TiN(111), with a full layer of NH in the places of the next N versus amorphous SiO2 with 4.1 OH per nm², initial uptake of MoCl5 with no inhibitor, 10 Pa precursor partial pressure by transition-state theory on optB88-vdW//r²SCAN+rVV10 (no better than guessing on published processes) (remark: r2SCAN+rVV10 missed its lab check on sticking probabilities; first steps on ideal surfaces, not a film's selectivity; one patch of a glass that a learned potential made; the slab has a lower form; this approach missed its lab check on selectivity; uptake on NH-covered TiN may be too high; uptake on SiO2 may be too low) -> log10 of the uptake rate on NH-covered TiN over that on SiO2 (250 °C) 0.0, log10 of the uptake rate on NH-covered TiN over that on SiO2 (400 °C) -0.5, log10 of the uptake rate on NH-covered TiN over that on SiO2 (550 °C) -0.5